First-principles data

low-density amorphous InGaZnO4 (5.24 g/cm³), Zn atom (bonded to 4 O and 1 H; to 4 O without the defect; 1.73 Å from the defect) at interstitial H (charge -1; as H on metal; nearest metals Zn at 1.6 Å, Zn at 1.7 Å, Ga at 2.7 Å, Zn at 3.1 Å and In at 3.1 Å)
functional: r2SCAN
remark: not checked against measurements; a learned potential made the glass; usually not the lowest form at this charge; without the cell's charged background, about 0.2 eV higher per unit of positive charge; with the core hole its sign may differ
initial-state Zn 1s core-level binding energy shift relative to the Zn average in the defect-free film: -0.08 eV
Zn 1s binding energy shift without final-state effects, relative to the same atom in the absence of the defect: -0.01 eV

a-In-Zn-O (cation ratio In:Zn = 1:3), Zn atom (bonded to 4 O; to 5 O without the defect; 2.66 Å from the defect) at an O vacancy holding one H (charge -1; as H on metal; the missing O was bonded to 3 In and 1 Zn; nearest metals In at 1.7 Å, Zn at 2.0 Å, Zn at 2.2 Å, Zn at 2.7 Å and Zn at 3.0 Å)
functional: r2SCAN
remark: not checked against measurements; a learned potential made the glass; it may ionize in a larger cell; metals trap two of the electrons, and in HSE06 such forms are almost never as stable as charge +1; without the cell's charged background, about 0.2 eV higher per unit of positive charge; with the core hole its sign may differ
initial-state Zn 1s core-level binding energy shift relative to the Zn average in the defect-free film: 0.22 eV
Zn 1s binding energy shift without final-state effects, relative to the same atom in the absence of the defect: 0.28 eV

a-In–Ga–Zn–O with cation ratio In:Ga:Zn = 1:1:4, Zn atom (bonded to 4 O; 3.95 Å from the defect) at an O vacancy holding one H (charge +1; as H on metal; the missing O was bonded to 1 In, 1 Ga and 1 Zn; nearest metals In at 1.8 Å, Zn at 2.5 Å, Ga at 2.6 Å, In at 3.2 Å and Zn at 3.4 Å)
functional: r2SCAN
remark: not checked against measurements; a learned potential made the glass; without the cell's charged background, about 0.2 eV higher per unit of positive charge; with the core hole its sign may differ
initial-state Zn 1s core-level binding energy shift relative to the Zn average in the defect-free film: -0.38 eV
Zn 1s binding energy shift without final-state effects, relative to the same atom in the absence of the defect: -0.05 eV